Simulation summary

DFT-r2SCAN predicts that VPdB in Cmcm has a principal component of the electric field gradient at the vanadium site of 2.20 ×10²¹ V/m², an EFG asymmetry parameter η at the V site of 0.26, a V NQCC (absolute value) of 2.76 MHz, a highest pure quadrupole resonance frequency of vanadium of 0.588 MHz, a principal component of the electric field gradient at the palladium site of -3.81 ×10²¹ V/m² and an EFG asymmetry parameter η at the Pd site of 0.06.
DFT-r2SCAN predicts that Cs2Pb(SO4)2 in R-3m has a principal component of the electric field gradient at the sulfur site of -1.18 ×10²¹ V/m², an EFG asymmetry parameter η at the S site of 0.00, a S NQCC (absolute value) of 1.98 MHz and a highest pure quadrupole resonance frequency of sulfur of 0.988 MHz.
DFT-r2SCAN gives LaNi4CuGa2 in R-3m a principal component of the electric field gradient at the lanthanum site of -18.2 ×10²¹ V/m², an EFG asymmetry parameter η at the La site of 0.00, a La NQCC (absolute value) of 90.9 MHz, a highest pure quadrupole resonance frequency of lanthanum of 19.5 MHz, a principal component of the electric field gradient at the copper site of 0.43 ×10²¹ V/m² and an EFG asymmetry parameter η at the Cu site of 0.00.
DFT-r2SCAN gives FeNiSb4 in P2/m a principal component of the electric field gradient at the iron site of -7.74 ×10²¹ V/m², an EFG asymmetry parameter η at the Fe site of 0.74, a principal component of the electric field gradient at the nickel site of -2.15 ×10²¹ V/m², an EFG asymmetry parameter η at the Ni site of 0.42, a Ni NQCC (absolute value) of 8.41 MHz and a highest pure quadrupole resonance frequency of nickel of 4.32 MHz.